GGA-PBEsol gives an isolated Mn adatom at a close-packed step edge of Rh(100) (remark: the same calculation in r2SCAN+rVV10 missed its lab check on metal adatoms) an adsorption energy at the step's foot, from the free atom (negative if bound) of -4.966 eV.